DFT-PBE predicts that Sc8Ru4Rh3 (space group Pm-3m) has a net moment of 0.00 μB/atom.
r2SCAN+U gives triclinic TcNiO3 (space group #2) a net moment of 0.00 μB/atom.
r2SCAN+U+rVV10 predicts that monoclinic TcCoCl6 (space group #10) has a largest atomic moment of 2.62 μB, a magnetisation of 0.00 T and a lead of parallel spins over the best other order of -22 meV per magnetic atom.
r2SCAN+rVV10 predicts that orthorhombic UPaO5 (space group #51) (metal: Li) has a reduction limit against Li of 3.34 V and a capacity for Li of the first step of reduction of 17 mAh/g.